Simulation summary

When Hf2GeSb3 [P-4m2] is calculated with r2SCAN, the volume per atom is 22 Å3/atom.
We ran r2SCAN+rVV10 on Rb2Ti2O5 [C2/m] and found that its total magnetic moment per atom is 0.0 Bohr magnetons per atom.